Calculated properties

According to HSE06 on r2SCAN geometries, the recoil ejection of Hf from the surface of a-HfO₂, initially bare, with O swapped for 2 Br at 2.5 nm⁻² (Hf kicked along the outward surface normal, bonded by 3 Hf-O and 4 Hf-Br bonds, 1.62 Å beneath the topmost atom, 1.19 nm² supercell, T = 0 K) (remark: not checked against measurements; a learned potential made the glass) has a neutral Hf removal energy at frozen geometry of 21.87 eV.
At the r2SCAN+rVV10 on r2SCAN geometries level, the recoil ejection of SiHCl2 from the surface of HCl-modified H-Si(110) (originally one H on each top Si, 4.8 HCl/nm² added) (T = 0 K, supercell area 1.25 nm², outward normal recoil of the whole SiHCl₂ species, with its Si atom 1.91 Å deeper than the topmost atom and 1 Si–Si bond to the surface) (remark: the same calculation in r2SCAN missed its lab check on differences between elements' cohesive energies) shows an energy to remove a neutral SiHCl₂ fragment to infinity without any relaxation of 3.25 eV.
According to PBEsol on r2SCAN geometries, the recoil ejection of OH from the surface of initially bare α-quartz SiO2(0001), closed by siloxane bridges, then modified (added HCl: 3.5 per nm²) (kick along the outward normal to the group OH as a whole, which has 1 O-Si bond to the surface and whose O lies 0.72 Å below the highest atom, 1.44 nm² cell at 0 K) (remark: not checked against measurements) has an energy to remove a neutral OH fragment to infinity without any relaxation of 6.22 eV.
According to r2SCAN+rVV10 on r2SCAN geometries, the recoil ejection of AlCl from the surface of Cl/Al(100) at a coverage of 3.1 atoms/nm² (kick along the outward normal to the group fragment of 1 Al and 1 Cl as a whole with ligands that it shared with its neighbours, which has 6 Al-Al and 1 Cl-Al bonds to the surface and whose Al lies 3.98 Å below the highest atom, 1.27 nm² cell at 0 K) (remark: the same calculation in r2SCAN missed its lab check on differences between elements' cohesive energies) has a frozen-atom removal energy (to take neutral fragment of 1 Al and 1 Cl far away with every atom frozen) of 3.58 eV.